Computed values

We ran hybrid DFT (HSE06) on ZnMnO₃ (zinc manganese oxide) (space group I4/mcm) and found that its max. atomic spin moment ms is 2.806 μB.

When TlSbO₃ (space group R-3) is calculated with DFT (r2SCAN), the average electron effective mass is 0.74 mₑ.

When a sheet of Sn4S3Se is calculated with DFT (PBEsol) (remark: doubtful), the electron affinity χ is 3.45 eV.

When discandium trisulfide (space group C2/m) (uniaxially strained by -0.5% along [010]) is calculated with DFT (PBE), the theoretical minimum direct energy gap is 1.555 eV. In the lab, unstrained Sc2S3 (Fddd) shows a band gap of 2.8 eV.